First-principles data

## PH3 adsorbed on bare W(110), coverage 0.88 per nm², intact
rev-vdW-DF2 results
remark: at best metastable, as a reacted form is lower in r2SCAN+rVV10
shortest bond from adsorbate P to surface W: 2.48 Å